{"compound": "51R-SiC", "system": "+3% biaxial strain in the (0001) plane", "method": "PBE", "(0001) out-of-plane strain [%]": -0.529}
{"compound": "Se", "space_group": "P3121", "system": "+1.5% biaxial strain in the (0001) plane", "method": "PBE+D3(BJ)", "(0001) out-of-plane strain [%]": -0.790}
{"compound": "hcp Co", "system": "+0.8% biaxial strain in the (0001) plane", "method": "PBEsol", "(0001) out-of-plane strain [%]": -0.414}
{"compound": "tantalum tungsten selenide (TaWSe4)", "space_group": "P-6m2", "system": "+0.5% biaxial strain in the (0001) plane", "method": "rev-vdW-DF2", "(0001) out-of-plane strain [%]": -0.190}
{"compound": "HfAsI", "space_group": "P3m1", "system": "+2% biaxial strain in the (0001) plane", "method": "PBE+D3(BJ)", "(0001) out-of-plane strain [%]": -0.766}
{"compound": "GeSb2SeTe3", "space_group": "R3m", "system": "-0.5% biaxial strain in the (0001) plane", "method": "rVV10", "(0001) out-of-plane strain [%]": 0.584}
{"compound": "hafnium molybdenum nitride (HfMoN2)", "space_group": "P-6m2", "system": "-1.5% biaxial strain in the (0001) plane", "method": "PBE", "(0001) out-of-plane strain [%]": 0.710}
{"compound": "titanium sulfide (TiS2)", "space_group": "P-3m1", "system": "+1.5% biaxial strain in the (0001) plane", "method": "PBE+D3(BJ)", "(0001) out-of-plane strain [%]": -0.586}
{"compound": "scandium yttrium nitride (Sc2YN3)", "space_group": "P-3m1", "system": "+0.5% biaxial strain in the (0001) plane", "method": "PBEsol", "(0001) out-of-plane strain [%]": -0.238}
{"compound": "hafnium zirconium niobium sulfide (HfZrNbS6)", "space_group": "P3m1", "system": "-1.2% biaxial strain in the (0001) plane", "method": "PBE+D3(BJ)", "(0001) out-of-plane strain [%]": 0.383}
{"compound": "1T-PtSe2", "system": "+2.4% biaxial strain in the (0001) plane", "method": "PBE+D3(BJ)", "(0001) out-of-plane strain [%]": -3.174}
{"compound": "ordered YSc0.5In0.5N2", "space_group": "R3m", "system": "-3.6% biaxial strain in the (0001) plane", "method": "PBE", "(0001) out-of-plane strain [%]": 1.885}